DFT results

## LuSF (P4/nmm)
DFT (r2SCAN) results
crystal density: 8.17 g/cm^3
energy above the convex hull of competing phases: 23 meV atom⁻¹
cohesive energy E$_c$: 5.94 eV atom⁻¹
measured: LuSF (hexagonal β, P63/mmc): density 6.73 g/cm³ (X-ray density)

## Ac$_3$GaO$_6$ (R$\bar{3}$, #148), non-spin-polarized
DFT (r2SCAN) results
crystal density: 8.21 g/cm^3
cohesive energy E$_c$: 6.15 eV atom⁻¹